Simulation summary

| crystal | symmetry | case | theory | remark | result |
|---|---|---|---|---|---|
| Mn2Zr2CSn2 | I4/mmm, tetragonal | - | r²SCAN | doubtful | local orbital moment on the most magnetic species 0.004 μB |
| Mn3Sn | Fm-3m, cubic | -1.5% uniaxial strain along [001] | GGA-PBEsol | not the ground state | local orbital moment on the most magnetic species 0.010 μB; energy difference ΔE with respect to the unstrained lattice -0.594 meV/atom; applied uniaxial stress (σ > 0 for tension) 1.124 GPa |
| TiFe2In | P4/mmm, tetragonal | - | BEEF-vdW | - | local orbital moment on the most magnetic species 0.026 μB |
| Zr5FeZn4 | P4/mmm, tetragonal | - | DFT-LDA | - | local orbital moment on the most magnetic species 0.026 μB; ν (Hill average) 0.413; polycrystalline longitudinal elastic wave velocity vl 4.681 km s⁻¹; vt (polycrystal) 1.806 km s⁻¹; θD from the mean sound velocity 237.9 K |
| MnSe2 | P-3m1, trigonal | - | rev-vdW-DF2 | - | local orbital moment on the most magnetic species 0.030 μB |
| MnRhCoGe | F-43m, cubic | +2% uniaxial strain along [111] | DFT-LDA | - | local orbital moment on the most magnetic species 0.019 μB; energy difference ΔE with respect to the unstrained lattice 3.985 meV/atom; applied uniaxial stress (σ > 0 for tension) 5.112 GPa |
| Fe2MnPdNi4 | P4/mmm, tetragonal | - | DFT-LDA | - | local orbital moment on the most magnetic species 0.067 μB; ν (Hill average) 0.289; polycrystalline longitudinal elastic wave velocity vl 5.969 km s⁻¹; vt (polycrystal) 3.254 km s⁻¹; θD from the mean sound velocity 488.2 K |
| Rh2CoGe | I4/mmm, tetragonal | - | GGA-PBEsol | - | local orbital moment on the most magnetic species 0.112 μB; isotropic shear modulus μ (Hill approximation) 87.00 GPa; aggregate Young's modulus Y (VRH) 232.4 GPa; C11 311.5 GPa; C12 179.3 GPa; C13 207.4 GPa |
| CrAl3 | I4/mmm | +2% uniaxial strain along [001] | r²SCAN | not the ground state; doubtful | local orbital moment on the most magnetic species -0.004 μB; energy difference ΔE with respect to the unstrained lattice 3.467 meV/atom; applied uniaxial stress (σ > 0 for tension) 3.725 GPa |
| CaFeIrGe2 | I-4m2, tetragonal | - | DFT-LDA | - | local orbital moment on the most magnetic species -0.002 μB; ν (Hill average) 0.298; polycrystalline longitudinal elastic wave velocity vl 4.862 km s⁻¹; vt (polycrystal) 2.608 km s⁻¹; θD from the mean sound velocity 341.2 K |
| MgMnSi | P4/nmm | -1.2% uniaxial strain along [001] | r²SCAN | doubtful | local orbital moment on the most magnetic species 0.021 μB; energy difference ΔE with respect to the unstrained lattice 1.198 meV/atom; applied uniaxial stress (σ > 0 for tension) -1.962 GPa |
| MnCo2Al | Fm-3m, cubic | - | GGA-PBEsol | - | local orbital moment on the most magnetic species 0.015 μB |
| MnTeS2 | R-3m, rhombohedral | - | r²SCAN | doubtful | local orbital moment on the most magnetic species 0.004 μB |
| Fe3Cu | P63/mmc, hexagonal | - | r²SCAN+rVV10 | doubtful | local orbital moment on the most magnetic species 0.040 μB |
| CrRh2Ni9 | P4/mmm | - | r²SCAN | doubtful | local orbital moment on the most magnetic species -0.002 μB |
| MnPd2Ga | I4/mmm | - | DFT-LDA | - | local orbital moment on the most magnetic species 0.043 μB |
| MoMnIrGe | F-43m, cubic | -2% uniaxial strain along [001] | DFT-LDA | - | local orbital moment on the most magnetic species 0.068 μB; energy difference ΔE with respect to the unstrained lattice 3.687 meV/atom; applied uniaxial stress (σ > 0 for tension) -4.458 GPa |
| MnFe2Ga | P4/mmm | - | DFT-LDA | - | local orbital moment on the most magnetic species 0.014 μB |
| ScFeC2 | Amm2, orthorhombic | - | GGA-PBEsol | - | local orbital moment on the most magnetic species 0.024 μB |
| Ti2FeCo | P4/mmm | - | GGA-PBEsol | - | local orbital moment on the most magnetic species 0.022 μB |
| MnNiGa2 | P4/mmm, tetragonal | on the lattice of MnPdGa2 | GGA-PBEsol | - | local orbital moment on the most magnetic species 0.019 μB |
| MnFeRhGe | F-43m, cubic | -2.4% biaxial strain in the (111) plane | GGA-PBEsol | - | local orbital moment on the most magnetic species 0.027 μB; energy difference ΔE with respect to the unstrained lattice 19.73 meV/atom; mean biaxial stress (tension positive) -10.86 GPa |
| TaMnIrNi | Pmmm, orthorhombic | on the lattice of VMnIrNi | GGA-PBEsol | - | local orbital moment on the most magnetic species 0.019 μB |
| CrCo2Ni9 | P4/mmm | - | r²SCAN | doubtful | local orbital moment on the most magnetic species 0.092 μB |